Computed values

1. the gas-phase reaction Co(dmap)3 + H2O → Co(OH)(dmap)2 + Hdmap, dmap: 1-dimethylamino-2-propoxo: PBE0-D3(BJ) (remark: not checked against measurements; a ground state's spin is unsure; the barrier from the reactants' complex may be much higher) enthalpy of activation at 298 K (one step, relative to separated reactants) 11.7 kJ mol⁻¹, ΔS^‡ of the elementary step at 298 K and 1 bar, vs. separated reactants -154 J/(mol K)
2. gas-phase reaction Ru(tmm)(CO)2 + Si(OH)(NH2)3 → RuH(OSi(NH2)3)(tmm)(CO)2, second reactant: a molecular model of a silanol on nitride; surface modeled: silicon nitride; tmm: trimethylenemethane: r2SCAN-D4//ωB97X-D3(BJ) (remark: not checked against measurements) enthalpy of activation at 298 K (singlet pathway, from separated reactants) 63.2 kJ mol⁻¹
3. the gas-phase reaction cyclo[CH2CH2CH2CH2CH2CH2CHCH] → cyclo[CH2CH2CH2CH2CHCHCHCH] + H2: optB88-vdW//PBE0-D3(BJ) (remark: the same calculation in ωB97M-V missed its lab check on main-group barriers) activation enthalpy ΔH‡ at 298 K, one step 225.2 kJ mol⁻¹
4. gas-phase reaction GeCl4 + H2S → GeCl3(SH) + HCl: r2SCAN-D4//PBE0-D3(BJ) (remark: not checked against measurements; the barrier from the reactants' complex may be much higher) enthalpy of activation at 298 K (one step, relative to separated reactants) 106.1 kJ mol⁻¹
5. the gas-phase reaction SiBr2(CH3)2 → SiBr(CH2)(CH3) + HBr: r2SCAN+rVV10//PBE0-D3(BJ) (remark: the same calculation in ωB97M-V missed its lab check on main-group barriers; the saddle lies below the separated products) activation enthalpy ΔH‡ at 298 K, one step 292.0 kJ mol⁻¹
6. gas-phase reaction AsH2(OH) → AsH + H2O: r2SCAN-D4//PBE0-D3(BJ) (remark: not checked against measurements; the products need a change of spin) ΔH‡_298K for a single step 205.6 kJ mol⁻¹
7. gas-phase reaction SbH2F → SbH + HF: ωB97M(2)//PBE0-D3(BJ) (remark: not checked against measurements; the products need a change of spin) ΔH‡_298K for a single step 225.8 kJ mol⁻¹
8. gas-phase abstraction Ru(PhEt)(chd) + H → Ru(cyclo[CH2CHCHCHCHCH])(PhEt) + H2, PhEt: ethylbenzene, chd: 1,3-cyclohexadiene: r2SCAN-D4//ωB97X-D3(BJ) (remark: the same calculation in ωB97M-V missed its lab check on activation energies) activation enthalpy ΔH‡ at 298 K for the doublet pathway from isolated reactants -18.1 kJ mol⁻¹
9. the gas-phase reaction AlH2(dmap) → AlH(CH3N(CH3)CH2CH(CH2)O) + H2, dmap: 1-dimethylamino-2-propoxide: optB88-vdW//PBE0-D3(BJ) (remark: the same calculation in ωB97M-V missed its lab check on main-group barriers) activation enthalpy ΔH‡ at 298 K, one step 237.8 kJ mol⁻¹
10. gas-phase reaction Se(NMe2)2 → SeH(NMe2) + MeN=CH2: CCSD(T)//PBE0-D3(BJ) (remark: not checked against measurements) ΔH‡_298K for a single step 191.4 kJ mol⁻¹
11. gas-phase oxidative-addition pathway from Pt(CH₃)₂(CO)₂ + NH₃ to PtH(CH₃)₂(NH₂)(CO)₂: ωB97M-V//ωB97X-D3(BJ) (remark: this method missed its lab check on activation energies) enthalpy of activation at 298 K (singlet pathway, from separated reactants) 277.6 kJ mol⁻¹
12. gas-phase reaction Ti(C5Me5)(OMe)3 + H2 → Ti(C5Me5)H(OMe)2 + MeOH: ωB97M(2)//PBE0-D3(BJ) (remark: not checked against measurements) enthalpy of activation at 298 K (one step, relative to separated reactants) 128.9 kJ mol⁻¹